According to DFT-HSE06, Li5O5Ta in C2/m has a calculated least direct gap of 5.52 eV, a calculated band gap with spin-orbit coupling of 5.36 eV and a calculated least direct gap with spin-orbit coupling of 5.43 eV.

According to r2SCAN+rVV10, Na2PuTe6Zr2 in C2/m has a mean Bader charge (Na) of 0.85 e, a mean Bader charge (Pu) of 1.49 e, a mean Bader charge (Zr) of 1.78 e and a mean Bader charge (Te) of -1.13 e.

At the DFT-r2SCAN level, Ga3Hf3V2 in P63/mcm shows an electrons per atom (filled shells, Ga 4p) of 2.6 and a band centre from the Fermi level (filled shells, Ga 4p) of -2.34 eV.

According to DFT-r2SCAN, La2Ir4AlSi3 in P-4m2 has a quadrupole coupling size (Al) of 2.89 MHz and a highest NQR line (Al) of 0.867 MHz.

According to DFT-r2SCAN, BaNi2Rh in R3m has a plasma frequency of 2.09 eV, a rms Fermi velocity of 2.21 ×10⁵ m/s, a resistivity times mean free path of 31.3 ×10⁻¹⁶ Ω m², a lowest plasma frequency of 0.75 eV, a highest plasma frequency of 2.50 eV and a resistivity times mean free path along best axis of 22.0 ×10⁻¹⁶ Ω m².

According to DFT-r2SCAN, GeScTi in I4/mmm has a states at the Fermi level per eV per atom of its element (Sc 3d) of 0.68, a states at the Fermi level per eV per atom of its element (Ti 3d) of 0.67, a states at the Fermi level per eV per atom of its element (Ge 4s) of 0.004 and a states at the Fermi level per eV per atom of its element (Ge 4p) of 0.10.

At the DFT-HSE06 level, lithium nickel borate (LiNiBO3) in P-1 shows a calculated band gap of 4.66 eV.

According to GW (G₀W₀@r2SCAN), AlB6O18ScSr6 in R-3 has a calculated band gap of 8.18 eV.

According to DFT-r2SCAN, CGaNV3 in P-3m1 has a volume of 10.9 Å³/atom.

At the DFT-r2SCAN level, BaCsF6Hg in Imma shows an electron mass (along c) of 12 m_e and an electron mass (along a) of 24 m_e.

At the DFT-r2SCAN level, HgLiPPd4 in P4/mmm shows a unscreened plasma energy of free electrons of 4.11 eV, a least unscreened plasma energy over polarisations of 3.83 eV, a plasmonic quality −ε1/ε2 at 633 nm of 0.34, a sunlight absorbed by an opaque piece of 39 %, a daylight through a 10 nm film of 28 % and a width of hyperbolic range of 0.00 eV.

According to r2SCAN+rVV10, MnHfTe4 in P2/m has a magnetisation of 0.22 T and a spin polarisation at Fermi level of 65 %.

According to r2SCAN+rVV10, Cl6Na3Tl in C2 has a mean Bader charge (Na) of 0.88 e, a mean Bader charge (Tl) of 1.39 e and a mean Bader charge (Cl) of -0.67 e.

According to r2SCAN shifted to the HSE06 gap, Ba2O6SrW in P21/c has a refractive index at long wavelengths of 2.03, an electronic permittivity of 4.10, a refractive index at 589 nm of 2.08, a birefringence at long wavelengths of 0.012, a birefringence at 589 nm of 0.012 and a Abbe number of 28.

According to r2SCAN+U, Fe2O8PaPb in I-4m2 has a mean Bader basin volume (Pb) of 13.3 Å³, a mean Bader basin volume (Fe) of 9.7 Å³, a mean Bader basin volume (Pa) of 14.5 Å³ and a mean Bader basin volume (O) of 13.9 Å³.

According to r2SCAN + SOC, zinc metatitanate (ZnTiO3) in R-3c has a valence spin splitting of 0.00 meV, a valence spin splitting coefficient α of 0.00 eV Å, a conduction spin splitting of 0.00 meV and a conduction spin splitting coefficient α of 0.00 eV Å.

At the DFT-r2SCAN level, La2Pt3Sb in Fmmm shows a reflectance (450 nm) of 49 %, a reflectance (550 nm) of 49 %, a reflectance (633 nm) of 52 % and a reflectance (650 nm) of 53 %.

According to DFT-r2SCAN, LaO6OsSr2 in P21/c has an electron mass (along b) of 0.69 m_e and an electron mass (along a) of 0.91 m_e.

At the r2SCAN+rVV10 level, MgSeY2 in R-3m shows a field gradient Vzz (Se) of 1.87 ×10²¹ V/m² and a field gradient's asymmetry (Se) of 0.00.

At the DFT-r2SCAN level, Ba3In7Mg2 in R-3m shows a width of hyperbolic range of 0.00 eV and a mean interband ε2 from 800 to 2500 nm of 45.

According to DFT-HSE06, K3NaO6Pt2 in C2/m has a calculated band gap of 3.09 eV.

According to r2SCAN+rVV10, CuPSbSr2 in Cmc21 has a nearest neighbours (Cu–P) of 2.25 Å, a nearest neighbours (Cu–Sb) of 2.57 Å and a nearest neighbours (Sr–P) of 3.03 Å.

According to r2SCAN+rVV10, Ni(IO3)2·4H2O in P21/c has a gap slope with pressure of -41.6 meV/GPa, a calculated gap slope with log volume of 1.06 eV, a calculated least direct gap slope with log volume of 1.09 eV, a log moment slope with log volume of -0.01 and a hydrostatic bulk modulus of 25.6 GPa.

At the DFT-r2SCAN level, Ag3MgSr2Zn4 in P-4m2 shows a mean Bader basin volume (Sr) of 20.1 Å³, a mean Bader basin volume (Mg) of 8.9 Å³, a mean Bader basin volume (Ag) of 27.1 Å³ and a mean Bader basin volume (Zn) of 22.5 Å³.